Simulation summary

An ordered monolayer of the carboxylic acid C12H22O2 (R-COOH → RCOO* + ½ H2, R = undec-10-enyl) on clean Al(111) single-crystal surface (3.63 molecules per nm², 1 per cell) was studied in rev-vdW-DF2 (remark: not checked against measurements), where its work function of the bare surface equals 4.30 eV.

An ordered monolayer of the phosphonic acid C12H24F3O3P (R-PO(OH)2 → RPO3H* + ½ H2, R = 12,12,12-trifluorododecyl) on clean Ta(110) single-crystal surface (3.72 molecules per nm², 2 per cell) was studied in optB88-vdW on rev-vdW-DF2 geometries (remark: not checked against measurements; noisy by about 0.05 eV), where its work function of the bare surface equals 4.98 eV.

Within optB88-vdW on rev-vdW-DF2 geometries, an ordered monolayer of the thiol C11H25NS (R-SH → RS* + ½ H2, R = 11-aminoundecyl) on unfunctionalized TiN(100) (3.2 molecules per nm², 2 per cell) (remark: not checked against measurements; noisy by about 0.05 eV) is found to have a work function of the bare surface of 3.19 eV.

An ordered monolayer of the alkyne C6H10 (R-C≡CH → RCC* + ½ H2, R = butyl) on clean Ag(111) single-crystal surface (5.56 molecules per nm², 2 per cell) was studied in optB88-vdW on rev-vdW-DF2 geometries (remark: not checked against measurements; noisy by about 0.05 eV), where its work function of the bare surface equals 4.79 eV.

Within r2SCAN+rVV10 on rev-vdW-DF2 geometries, an ordered monolayer of the amine C10H6F17N (R-NH2 → RNH2*, R = 1H,1H,2H,2H-perfluorodecyl) on bare Cu(110) (3.19 molecules per nm², 2 per cell) (remark: not checked against measurements) is found to have a work function of the bare surface of 4.56 eV.

Within optB88-vdW on rev-vdW-DF2 geometries, an ordered monolayer of the carboxylic acid C7HF5O2 (R-COOH → RCOO* + ½ H2, R = pentafluorophenyl) on unfunctionalized RuAl(110) (3.99 molecules per nm², 2 per cell) (remark: not checked against measurements; r2SCAN+rVV10's magnetism here may be an artefact; noisy by about 0.05 eV) is found to have a work function of the bare surface of 4.92 eV.

Within r2SCAN+rVV10 on rev-vdW-DF2 geometries, an ordered monolayer of the alcohol C12H26O (R-OH → RO* + ½ H2, R = dodecyl) on bare Ir(111) (3.93 molecules per nm², 1 per cell) (remark: not checked against measurements) is found to have a work function of the bare surface of 5.63 eV.

Within r2SCAN+rVV10 on rev-vdW-DF2 geometries, an ordered monolayer of the phosphonic acid C6H7O3P (R-PO(OH)2 → RPO3H* + H*, R = phenyl, H* on a surface anion) on unfunctionalized RuO2(110) (3.4 molecules per nm², 2 per cell) (remark: not checked against measurements; r2SCAN+rVV10's magnetism here may be an artefact) is found to have a work function of the bare surface of 5.62 eV.

An ordered monolayer of the phosphonic acid C18H39O3P (R-PO(OH)2 → RPO3* + H2, R = octadecyl) on clean Rh(111) single-crystal surface (4.02 molecules per nm², 1 per cell) was studied in optB88-vdW on rev-vdW-DF2 geometries (remark: not checked against measurements; noisy by about 0.05 eV), where its work function of the bare surface equals 5.45 eV.

Within optB88-vdW on rev-vdW-DF2 geometries, an ordered monolayer of the phosphonic acid C8H19O3P (R-PO(OH)2 → RPO3* + H2, R = octyl) on clean Ni(111) single-crystal surface (4.81 molecules per nm², 1 per cell) (remark: not checked against measurements; noisy by about 0.05 eV) is found to have a work function of the bare surface of 5.39 eV.

An ordered monolayer of the phosphonic acid C11H26NO3P (R-PO(OH)2 → RPO3H* + ½ H2, R = 11-aminoundecyl) on clean W(110) single-crystal surface (4.72 molecules per nm², 1 per cell) was studied in optB88-vdW on rev-vdW-DF2 geometries (remark: not checked against measurements; noisy by about 0.05 eV), where its work function of the bare surface equals 5.07 eV.

Within BEEF-vdW on rev-vdW-DF2 geometries, an ordered monolayer of the phosphonic acid C18H39O3P (R-PO(OH)2 → RPO3H* + ½ H2, R = octadecyl) on clean (001) surface of tetragonal, β-Mo2N-structured W2N (3.64 molecules per nm², 2 per cell) (remark: not checked against measurements) is found to have a work function of the bare surface of 4.18 eV.

An ordered monolayer of the carboxylic acid C13H26O2 (R-COOH → RCOO* + ½ H2, R = dodecyl) on clean Nb(110) single-crystal surface (5.21 molecules per nm², 2 per cell) was studied in r2SCAN+rVV10 on rev-vdW-DF2 geometries (remark: not checked against measurements), where its work function of the bare surface equals 4.68 eV.

Within optB88-vdW on rev-vdW-DF2 geometries, an ordered monolayer of the phosphonic acid C6H2F5O3P (R-PO(OH)2 → RPO3H* + ½ H2, R = pentafluorophenyl) on clean Pt(111) single-crystal surface (4.28 molecules per nm², 2 per cell) (remark: not checked against measurements; noisy by about 0.05 eV) is found to have a work function of the bare surface of 5.99 eV.